Simulation summary

Calculations on a P–vacancy defect pair (P(Si)–V(O)) in hafnium silicate (HfSiO4) (space group I4_1/amd, No. 141) (charge -3, atom: O with 1 P at 1.71 Å and 2 Hf at 2.14 to 2.31 Å, 1.5 Å from the defect) with r²SCAN ΔSCF (remark: such values missed their lab check) yield a ΔEB(O 1s) relative to the perfect crystal of -1.43 eV, an initial-state O 1s binding-energy shift with respect to the pristine crystal of -0.80 eV and a final-state relaxation contribution to the O 1s BE shift from the perfect-lattice value of -0.63 eV.

With r2SCAN, we obtain for titanium disilicide (TiSi2) (space group Cmcm, No. 63) (C49 structure, axes a < c < b, in shear on (001) along [100], other stresses relaxed) (remark: past the first instability in r2SCAN) an effective elastic constant of the slowest sound wave at shear strain γ = 17.5% of -128.3 GPa.

With ωB97M-V/C-PCM//B3LYP-D4, we obtain for HF-assisted hydrolysis of the Si–O bond in the SiO2 cluster model Si(OH)2F-OSi(OH)3 in aqueous solution (3 further explicit waters, etchant at 1 mol/L, associative path) (remark: this method missed its lab check; the change with temperature is unreliable) a log10 of the per-bond transition state theory rate in s⁻¹ at 80 °C in 1 M etchant of 0.0.

With HSE06 ΔSCF on r²SCAN+rVV10 geometries, we obtain for a C atom (in C2H6N; bonded to 3 H and N; one of 2 alike) of the adsorbed product of the step ZrCp(NMe2)3 → Zr(C5H5)(NMe2)2* + NMe2* on clean (-111) face of HfO2 in the monoclinic phase (coverage 0.76 per nm²) (remark: not checked against measurements; the product may have lower forms) a shift in C 1s binding energy from that of C bonded to 3 H and N in tris(dimethylamido)cyclopentadienylzirconium vapour of -0.50 eV.

With HSE06, we obtain for a Bi–C defect pair (Bi(Ge)–C(Ge)) in diamond-cubic germanium (at the measured lattice, charge 0, spin 1/2, about C3v symmetry, nucleus: Ge with 4 Ge at 2.43 to 2.45 Å, 6.61 Å from the atom with the most spin, mean of 3 alike) (remark: the isotropic part lacks core polarization) a smallest-magnitude principal value of the ⁷³Ge hyperfine tensor of -5.56 MHz, a ⁷³Ge principal hyperfine coupling constant of intermediate magnitude of -5.96 MHz and a largest-magnitude principal value of the ⁷³Ge hyperfine tensor of -7.66 MHz.

With r2SCAN, we obtain for a Zn atom (with a share of the trapped electrons; neighbours O at 1.94, 1.96 and 2.13 Å; nearest metal Zn at 2.53 Å; 1.61 Å from the defect) at an O vacancy (charge 0; the missing O was bonded to 1 In and 2 Zn; nearest metals Zn at 1.6 Å, Zn at 1.7 Å, In at 1.8 Å, Zn at 2.8 Å and In at 3.0 Å) in amorphous indium gallium zinc oxide with an atomic ratio of In:Ga:Zn = 1:1:4 (remark: such values missed their lab check; a learned potential made the glass) a C_Q (e²qQ/h) of ⁶⁷Zn of 14.3 MHz and an electric field gradient asymmetry parameter of 0.47.

With HSE06 ΔSCF on r²SCAN+rVV10 geometries, we obtain for a surface Si atom (bonded to 3 Si, and to Cl of the adsorbate; 0.2 Å above the adsorbate-free surface's top heavy atom) beside reacted SiMe3Cl (split into C3H9Si (on Si) and Cl (on Si)) on (2×2) adatom and rest-atom reconstruction of bare Si(111) (coverage 0.65 per nm²) (remark: its lab check passed, but had no case like this; the real surface's full reconstruction is left out; other products may be lower) a binding energy Eb of the silicon 2p3/2 level with respect to the vacuum level of the surface without adsorbates (calibrated to one measured line) of 105.16 eV and a Si 2p3/2 core-level shift with respect to the substrate line of 1.05 eV.

With HISS, we obtain for a Si dangling bond (backed by two Si and one Ge) with P in place of the Si near the interface of SiO2 on Si0.5Ge0.5(001) strained to Si (0.8 Å into the Si0.5Ge0.5 from interface 2) (remark: one site in one model; not checked against measurements) a passivation reaction energy (negative if exothermic) exchanging atoms with black P and Si (Fermi level at mid-gap of Si0.5Ge0.5) of -1.28 eV.

Calculations on the band of the C-H stretch of CH3 bonded to Mo and Si (the 3rd highest in wavenumber of 3 such; one mode per cell) at the reacting site before the step F* + SiMe3* → SiMe3F (earlier: SiMe3F dissociates at its bond to F) on Mo(110) (clean) (1.1 nm² cell) with r²SCAN+rVV10 (remark: such values missed their lab check in r2SCAN+rVV10) yield a harmonic frequency of 2600 1/cm, a Morse estimate of the anharmonic vibrational wave number of 2470 1/cm and a harmonic vibrational frequency upon H-to-D isotopic substitution of 1899 1/cm.

With B3LYP-D4/C-PCM with 12 explicit outer waters, we obtain for aqueous [NbO(H3SiO4)2(OH)(H2O)2] (octahedral, singlet, ligand bound by 2 O, protonated at O ×6; ligand, in any protonation state: silicate) an average Nb–O(ligand) bond length of 1.962 angstrom, a mean Nb–oxo bond distance of 1.757 angstrom, a Nb–O(H) bond length (avg.) of 1.960 angstrom, a mean niobium–oxygen distance for inner-sphere water ligands of 2.330 angstrom, a no. of H-bonds donated to outer H₂O of 9 and a number of HOH···solute hydrogen bonds from the outer waters of 6.

Calculations on the transition state of the gas-phase silylation TaH3Cp2 + SiH4 → TaH3(SiH3)Cp + CpH (singlet path) with ωB97X-D3(BJ) yield a H–Si Mayer bond order (longer extra bond linking the reactants) of 0.37 and a Hirshfeld charge of the first reactant fragment of -0.03 e.

Calculations on an In atom (bonded to 6 O; 3.98 Å from the defect) at an O vacancy (charge 0; the missing O was bonded to 2 In, 1 Ga and 1 Zn; nearest metals Ga at 1.4 Å, In at 2.0 Å, In at 2.2 Å, Zn at 2.6 Å and Ga at 3.2 Å) in amorphous indium gallium zinc oxide with an atomic ratio of In:Ga:Zn = 3:1:1 with LAK on r²SCAN geometries (remark: such values missed their lab check, which had only other elements; a learned potential made the glass; it may ionize in a larger cell) yield a ¹¹⁵In quadrupole coupling C_Q (eQV_zz/h) of 210 MHz.

With LAK on r²SCAN geometries, we obtain for an O atom (bonded to 2 Ga and 1 Zn; 2.80 Å from the defect) at interstitial H (charge -1; as a hydroxyl; nearest metals Ga at 2.4 Å, Zn at 2.5 Å, Ga at 2.7 Å, Zn at 2.8 Å and Ga at 2.9 Å) in Ga-Zn-O in the amorphous phase (Ga:Zn at. ratio 2:1) (remark: such values missed their lab check; a learned potential made the glass; metals trap two of the electrons; includes a lasting rearrangement of the glass) an oxygen-17 quadrupolar coupling C_Q of 4.38 MHz.

With r²SCAN on HSE06 geometries, we obtain for Ge on Si's site next to P on Si's site in beta-Si3N4 (space group P63/m) (charge 0, spin 1/2, about C1 symmetry, nucleus: N with 1 P at 1.57 Å, 1 Si at 1.72 Å and 1 Ge at 2.02 Å, 2.02 Å from the atom with the most spin) (remark: this charge is never the stable one; in a test radical the isotropic part was over 25% off the all-electron value) a ¹⁴N Fermi contact hyperfine constant of 121 MHz and a ¹⁴N anisotropic hyperfine constant b (A∥ = a + 2b) of 5.35 MHz.

Calculations on gaseous ZrF4(NMe3) (name: tetrafluoro(trimethylamine)zirconium) with binary-encounter-Bethe (BEB) theory on G0W0 levels//ωB97X-D3(BJ) (remark: not checked against measurements) yield a total electron-impact ionization cross section at 12 eV of 0.0753 Å², a total electron-impact ionization cross section at 15 eV of 0.625 Å², a total electron-impact ionization cross section at 20 eV of 4.13 Å², a total electron-impact ionization cross section at 30 eV of 10.1 Å², a total electron-impact ionization cross section at 50 eV of 16.2 Å² and a total electron-impact ionization cross section at 70 eV of 18.3 Å².

Calculations on gaseous TiCl3(NMe2) (name: trichloro(dimethylamido)titanium) with r²SCAN-D4//ωB97X-D3(BJ) (remark: not checked against measurements; the ion is at best metastable) yield an adiabatic ionisation potential (AIP) of 8.49 eV.

Calculations on an ordered monolayer of the thiol C6HF5S (R-SH → RS* + H*, R = pentafluorophenyl, H* on a surface anion) on bare rutile TiO2(110) (2.61 molecules per nm², 1 per cell) with optB88-vdW on rev-vdW-DF2 geometries (remark: not checked against measurements; sensitive to the slab's thickness) yield an energy of reaction per attached molecule starting from the unfunctionalised substrate and the gas (negative if downhill) of -1.31 eV.

With PBEsol, we obtain for the band of the antisymmetric Si-Cl stretch of Cl bonded to Si (the lower in wavenumber of 2 such; one mode per cell) at the reacting site after the step O-H* + SiCl4 → O-SiCl3* + HCl on amorphous SiO2 with 4.1 OH per nm² (1.5 nm² cell) (remark: not checked against measurements; one small patch, and a learned potential made the glass; another conformer than in r2SCAN+rVV10; the product may have lower forms; rough, from few k-points) an IR intensity per cell summed over both in-plane directions of 92 km/mol.

Calculations on the second intermediate in the aqueous cleavage of the Ge-Ge bond of Ge(GeH3)(OH)2-GeH3 (a cluster model of germanium) by HF2⁻ (6 further explicit waters, etchant at 1 mol/L, associative path; at this point: with the bond broken and a new group on the center) with B3LYP-D4/C-PCM yield a Ge–Ge distance to the leaving group of 4.057 angstrom, a length of the new Ge-F bond of 1.788 angstrom and an angle between the newly formed bond and the leaving-group bond of 152 degrees.

With ωB97X-D3(BJ), we obtain for the gas-phase oxidative addition Ir(C2H4)Cp + CH4 → IrH(C2H4)(CH3)Cp an entropy of reaction at 298 K and 1 bar of -148.3 J/(mol K) and a ΣZPE(products) − ΣZPE(reactants) of 10.1 kJ/mol.

Calculations on HNMe2 adsorbed on zinc-blende ZnS(110), with one H2S for each top Zn, a third of them split into SH and H (coverage 0.82 per nm², reacted: C2H8N (with H from the surface, unbound)) with HSE06-D3//r²SCAN+rVV10 (remark: not checked against measurements; the surface is metastable, as it has a lower form; other products may be lower) yield a reactive adsorption energy from the gas (negative if exothermic) of -1.28 eV.

Calculations on Zr on La's site next to a vacancy of O in hexagonal La2O3 (space group P-3m1) (in its lowest form at each charge) with r2SCAN (remark: not checked against measurements) yield a lowest principal elastic dipole moment at charge +3 and EF = Ev (positive sign: defect expands the lattice) of -9.9 eV, a median eigenvalue of Pij for q = +3 and EF = Ev (positive = lattice expansion) of -9.6 eV and a largest elastic dipole eigenvalue at charge +3, Fermi energy at the valence-band maximum (positive if the lattice expands) of 2.8 eV.

Calculations on a Zn atom (bonded to 4 O; 3.80 Å from the defect) at an O vacancy holding two H (charge 0; as two H on metals; the missing O was bonded to 4 Zn; nearest metals Zn at 1.7 Å, Zn at 2.0 Å, Zn at 2.1 Å, Zn at 2.6 Å and In at 3.1 Å) in In-Zn-O in the amorphous phase (In:Zn at. ratio 1:5) with LAK on r²SCAN geometries (remark: such values missed their lab check; a learned potential made the glass) yield a C_Q (e²qQ/h) of ⁶⁷Zn of 32.9 MHz.

With r2SCAN, we obtain for a Zn atom (bonded to 4 O; 3.98 Å from the defect) at interstitial H (charge -1; as H on metal; nearest metals Zn at 1.7 Å, Zn at 1.8 Å, Zn at 2.4 Å, Zn at 3.0 Å and Zn at 3.3 Å) in In-Zn-O in the amorphous phase (In:Zn at. ratio 1:3) (remark: not checked against measurements; a learned potential made the glass; it may ionize in a larger cell; usually not the lowest form at this charge; without the cell's charged background, about 0.2 eV higher per unit of positive charge; with the core hole its sign may differ) an initial-state Zn 1s core-level binding energy shift relative to the Zn average in the defect-free film of -0.18 eV and a defect-induced initial-state shift in the Zn 1s binding energy of the same atom of -0.21 eV.